First-principles data

formula & space group & functional & result & expt. \\
\hline
HfZrTa2Ge2 & I4mm & MACE-MPA-0 (machine-learned potential) & G_VRH 63.37 GPa; aggregate Young's modulus Y (VRH) 167.5 GPa; stiffness matrix element C11 200.6 GPa; stiffness matrix element C12 172.5 GPa; stiffness matrix element C13 98.77 GPa; stiffness matrix element C33 264.5 GPa & - \\
SrBe2P2 & I4/mmm & GGA-PBEsol & G_VRH 42.19 GPa; aggregate Young's modulus Y (VRH) 106.6 GPa; stiffness matrix element C11 183.6 GPa; stiffness matrix element C12 13.08 GPa; stiffness matrix element C13 38.95 GPa & - \\
fluorite-type magnesium fluoride & - & GGA-PBEsol & G_VRH 39.51 GPa; aggregate Young's modulus Y (VRH) 106.4 GPa; total energy with respect to the rutile-type structure 137.1 meV per atom; ν (Hill average) 0.347 & MgF2 (P42/mnm): shear modulus 53.9 GPa, Young's modulus 138 GPa (298 K), Poisson's ratio 0.27 \\
CsRb3Pd2H8 & P-4 & GGA-PBEsol & G_VRH 5.99 GPa; aggregate Young's modulus Y (VRH) 15.71 GPa; max. Γ phonon freq. (computed cell) 1871 1/cm; mixing energy relative to Cs2PdH4 and Rb2PdH4 in the P42/mnm structure 2.282 meV per atom; ν (Hill average) 0.310; vL (polycrystal) 2.527 km s⁻¹ & - \\
TiNbAl6 & C2/m & SevenNet-l3i5 (machine-learned potential) & G_VRH 37.19 GPa; aggregate Young's modulus Y (VRH) 101.2 GPa; ν (Hill average) 0.361; vL (polycrystal) 6.598 km s⁻¹; polycrystalline transverse sound velocity 3.079 km s⁻¹; θD from the mean sound velocity 409.5 K & - \\
SrPtSn2Si & I4mm & PET-OMat-S (machine-learned potential) & G_VRH 26.08 GPa; aggregate Young's modulus Y (VRH) 69.43 GPa; stiffness matrix element C11 94.40 GPa; stiffness matrix element C12 50.45 GPa; stiffness matrix element C13 57.45 GPa; stiffness matrix element C33 97.22 GPa & - \\
BaCaSnF8 & Cm & GGA-PBEsol & G_VRH 15.99 GPa; aggregate Young's modulus Y (VRH) 43.54 GPa; max. Γ phonon freq. (computed cell) 585.5 1/cm; mixing energy relative to Ca2SnF8 and Ba2SnF8 in the C2/m structure 17.50 meV per atom; ν (Hill average) 0.362; vL (polycrystal) 4.169 km s⁻¹ & - \\
CuAgHgSnS4 & I-4 & GGA-PBEsol & G_VRH 19.66 GPa; aggregate Young's modulus Y (VRH) 53.80 GPa; max. Γ phonon freq. (computed cell) 328.9 1/cm; mixing energy relative to Cu2HgSnS4 and Ag2HgSnS4 in the I-42m structure -2.935 meV per atom; ν (Hill average) 0.368; vL (polycrystal) 4.047 km s⁻¹ & - \\
IrSbTe & P2_13 & r²SCAN & G_VRH 88.89 GPa; aggregate Young's modulus Y (VRH) 218.4 GPa; stiffness matrix element C11 280.1 GPa; stiffness matrix element C12 61.01 GPa; stiffness matrix element C44 77.28 GPa & - \\
Al5AsSb4 & R3m & MACE-MPA-0 (machine-learned potential) & G_VRH 25.69 GPa; aggregate Young's modulus Y (VRH) 66.75 GPa; stiffness matrix element C11 93.53 GPa; stiffness matrix element C12 37.37 GPa; stiffness matrix element C13 33.81 GPa; stiffness matrix element C33 101.9 GPa & - \\
TiTa3C2P2 & P3m1 & MACE-MPA-0 (machine-learned potential) & G_VRH 139.5 GPa; aggregate Young's modulus Y (VRH) 352.8 GPa; stiffness matrix element C11 424.0 GPa; stiffness matrix element C12 140.9 GPa; stiffness matrix element C13 187.5 GPa; stiffness matrix element C33 366.2 GPa & - \\
NaIn3Sb2Te2 & P-4m2 & SevenNet-0 (machine-learned potential) & G_VRH 10.27 GPa; aggregate Young's modulus Y (VRH) 27.33 GPa; stiffness matrix element C11 42.73 GPa; stiffness matrix element C12 15.29 GPa; stiffness matrix element C13 21.58 GPa; stiffness matrix element C33 39.36 GPa & - \\